Compound	Symmetry	System	Method	Remark	Result
amorphous Ga-Zn oxide (Ga:Zn = 5:1)	-	O atom (bonded to 2 Ga and 1 Zn; 3.44 Å from the defect) at an O vacancy holding one H (charge -1; as H on metal; the missing O was bonded to 3 Ga and 1 Zn; nearest metals Ga at 1.6 Å, Ga at 1.7 Å, Ga at 2.3 Å, Zn at 2.6 Å and Ga at 3.4 Å)	HSE06 on r2SCAN geometries	such values missed their lab check; a learned potential made the glass; metals trap two of the electrons	C_Q(¹⁷O) 5.90 MHz
alpha-alumina	R-3c	interstitial platinum atom, charge -1, spin 1/2, about C1 symmetry, nucleus: O with 3 Al at 1.78 to 1.89 Å and 1 Pt at 2.24 Å, 2.24 Å from the atom with the most spin	PBEsol on HSE06 geometries	this charge is never the stable one	isotropic part of the ¹⁷O hyperfine tensor -120 MHz; ¹⁷O anisotropic HFCC A_aniso (A∥ = A_iso + 2A_aniso) -16.5 MHz; ¹⁷O NQCC -1.53 MHz; Voronoi atomic spin population ρ 0.106 electrons